Simulation summary

Pb2HfTiO6 (space group P4mm), initial space group Cm; DFT-r2SCAN; relative energy vs. the P4mm polymorph 0.00 meV/atom